Computed values

## K6CuBiO2 (Cmmm)
r2SCAN+rVV10 results
E_form: -0.93 eV atom⁻¹

## Au3 Pd2 Sm1 (Imm2)
LDA results
E_form: -0.62 eV atom⁻¹

## 2% tensile-strained CN/Si1Ge1/Br with a sheet electron concentration ns = 20×10¹² cm⁻²
VASP (PBE, rigid bands) results
gate bias: -1.40 V
capacitance-equivalent oxide thickness: 1.82 nm

## As1 Pb2 Pd2(0 1 0) surface (Cmc21)
r2SCAN+rVV10 results
surface energy γ: 0.31 J/m²

## S8 Y7(1 0 0) surface (Fm-3m)
r2SCAN+rVV10 results
surface energy γ: 0.83 J/m²

## Ba1 Bi1 Cu1(0001) surface (P63/mmc)
r2SCAN results
surface energy γ: 0.77 J/m²

## LaAu (Fm-3m), (110) surface
PBE results
surface energy γ: 0.71 J/m²

## MoSe2: monolayer MoSe2 with 1 Mo, 1 Ti and 1 H added, structure 5954ff
Our DFT code (PBEsol) results
E_rel (start = 0): 0.84 eV

## Ba2 In1 N1 (Cmcm)
r2SCAN+rVV10 results
E_form: -0.59 eV atom⁻¹

## Er2 Li1 Ni2 (P4/mbm)
r2SCAN results
theoretical density: 8.07 g/cm^3
Fermi-level density of states: 0.555 per eV per atom

## Gd1 Sb1 Zr1(0 0 1) surface (I4/mmm)
RPBE results
C adsorption energy (RPBE): 3.43 eV

## Cd1 O6 Pb2 Te1 (R-3)
HSE06 results
calculated E_gap: 3.37 eV